Computed values

At the r²SCAN+D3(BJ)-ATM level, the (110) face of Sn$_{2}$ZnSr in #11 (film 9.8 angstroms in thickness) (remark: doubtful: the cells may differ in a second way, such as a distortion that only some of them made, so their differences needn't come from the stated change) shows a workfunction of 3.6 eV.
According to hybrid DFT (HSE06), the $\mathrm{Fe_{Pt}}$ defect (5-fold site) in GaPt$_{2}$CaSi in #67 (sublattice concentration 1/12) has a DOS within ~0.4 eV of E$_{F}$ of 0.425 states/eV per atom, a spin polarization P close to the Fermi level of -0.77 %, a net μ$_{spin}$ per cell of 3.356 μB and a largest local spin magnetic moment μ$_{spin}$ of 3.013 μB.
According to DFT (r2SCAN), the (100) face of Y$_{5}$SiSe$_{5}$ in #12 (film 6.1 angstroms in thickness) has a surface energy per unit area of 1.3 J/m2.
At the DFT (PBEsol) level, the (110) face of WVNbTa in #216 (film 4.5 angstroms in thickness) shows a DOS within ~0.2 eV of E$_{F}$ of 1.589 states/eV per atom.